First-principles data

Within PBEsol+DMFT, VHf4S4Se6 (space group P3m1) is found to have a largest lasting magnetic moment of any d shell in the paramagnetic regime of 1.223 μ_B, a largest instantaneous d-shell magnetic moment of 2.001 μ_B and a quasiparticle mass renormalization of 2.120.
Within DFT (LDA), CoGa<sub>2</sub>S<sub>4</sub> (space group #164) is found to have a DOS within ~0.2 eV of E<sub>F</sub> of 0.255 states/eV per atom, a spin polarization near the Fermi level of 97.16 % and a maximum site-projected spin moment of 0.842 μ_B.
Within vdW-DF-cx, BaMn<sub>2</sub>Sn<sub>2</sub> (space group #139) is found to have an atomic volume of 24.5 Å³ per atom.
Cu<sub>2</sub>ZrTe<sub>3</sub> (space group #11) was studied in rVV10, where its DOS within ~0.4 eV of E<sub>F</sub> equals 0.183 states/eV per atom, its Hill shear modulus equals 13.00 GPa, its isotropic Young's modulus in the Voigt–Reuss–Hill (VRH) scheme equals 33.84 GPa and its Poisson's ratio (Hill) equals 0.302.